First-principles data

MgGa2GeN4 (I-42m), Ga on Ge's site, in the growth that favours it most | r2SCAN with HSE06 band edges (remark: further charges may be stable) | formation energy with Fermi level in mid gap 0.98 eV
monoclinic BiAc2Rb3S6 (C2/m), point defect V_Bi, in the growth environment that most promotes this defect | r2SCAN+rVV10 with HSE06 band edges | formation energy with Fermi level in mid gap 1.48 eV
MgZnSeS (R3m), Li on Zn's site, in the growth that favours it most | r2SCAN with HSE06 band edges (remark: further charges may be stable) | formation energy with Fermi level in mid gap 0.10 eV
triclinic TiZrCa2Si2O10 (P-1), point defect N_O, 2i site at (0.39, 0.24, 0.57), under the growth conditions most favorable for the defect | r2SCAN with HSE06 band edges | formation energy with Fermi level in mid gap 2.09 eV